First-principles data

Crystal & Space group & Functional & Remark & Highest Γ-point phonon frequency [cm^-1] \\
\hline
AlCu$_2$ScO$_4$ & #164 & GGA-PBEsol & without LO-TO splitting & 759 \\